DFT results

We ran optB88-vdW on trigonal MoSSe (P3m1) and found that its energy of formation is -0.61 eV per atom.
We ran DFT (PBE) on monoclinic ScGa₃O₆ (Cm) and found that its energy of formation is -2.19 eV per atom.
We ran rev-vdW-DF2 on TaSi3C2Ge2 (P3m1) and found that its energy of formation is 0.16 eV per atom.
When orthorhombic VSi (Cmmm) is calculated with MACE-MPA-0 (machine-learned potential), the energy of formation is -0.31 eV per atom.